NiSi2P3 (Cm) by DFT (PBEsol) -> DOS within ~0.4 eV of E_F 0.306 states/eV per atom
MnNi2As (P4/mmm), -1.6% biaxial strain in the (001) plane by DFT (PBEsol) -> DOS within ~0.4 eV of E_F 0.595 states/eV per atom, largest atomic spin magnetic moment 2.779 μ_B, strain-induced change in total energy 4.970 meV per atom, average of the two in-plane principal stresses (tension taken as positive) -4.395 GPa
Sn9Si2C (P3m1), -2.4% uniaxial strain along [1-100], other dimensions held by DFT (r2SCAN) -> DOS within ~0.4 eV of E_F 0.186 states/eV per atom, strain-induced change in total energy 5.237 meV per atom, σ (uniaxial, tension positive) -2.232 GPa
CoAl2SeO8 (Cmmm), on the lattice of CoAl2TeO8 by DFT (PBEsol) -> DOS within ~0.4 eV of E_F 0.243 states/eV per atom, spin polarization near E_F -57.18 %, largest atomic spin magnetic moment 0.625 μ_B
Pt3Ni5Ge3Si5 (Cm), at 6 GPa by hybrid DFT (HSE06) -> DOS within ~0.4 eV of E_F 0.221 states/eV per atom
ScBi3Ru2O9 (C2/m) by hybrid DFT (HSE06) -> DOS within ~0.4 eV of E_F 0.067 states/eV per atom, spin polarization near E_F -64.01 %, largest atomic spin magnetic moment 0.708 μ_B
Ta2MoWN2 (P21/m) by DFT (r2SCAN) -> DOS within ~0.4 eV of E_F 0.253 states/eV per atom
VWB4 (Pmma) by HSE12s -> DOS within ~0.4 eV of E_F 0.314 states/eV per atom
Sc9Al3SO2 (P-3m1) by DFT (LDA) -> DOS within ~0.4 eV of E_F 0.705 states/eV per atom
ZrTiPd2Si2 (I-4) by r2SCAN+rVV10 -> DOS within ~0.4 eV of E_F 0.715 states/eV per atom
CaLaY2Te4 (Imma), Imma order with 62% unlike pairs by DFT (PBEsol) -> DOS within ~0.4 eV of E_F 0.534 states/eV per atom, Voigt–Reuss–Hill shear modulus 29.01 GPa, polycrystalline Young's modulus (Hill) 74.77 GPa, frequency of the highest optical mode at Γ in the computed cell 180.3 cm^-1, ΔE relative to the P2/m configuration 19.19 meV per atom, VRH Poisson's ratio 0.289
VMo2Mn6Si3 (C2/m) by rMS-RPBEl -> DOS within ~0.4 eV of E_F 0.713 states/eV per atom
Ba3Sr3Zn2CdGa3 (Imm2) by hybrid DFT (HSE06) -> DOS within ~0.4 eV of E_F 0.650 states/eV per atom
NiGa2P3 (Cm) by DFT (PBEsol) -> DOS within ~0.4 eV of E_F 0.503 states/eV per atom
CaMg2Hf9C3 (P-3m1) by DFT (r2SCAN) -> DOS within ~0.4 eV of E_F 0.575 states/eV per atom
Ta6HgAu (P4/mmm) by GAM -> DOS within ~0.4 eV of E_F 0.798 states/eV per atom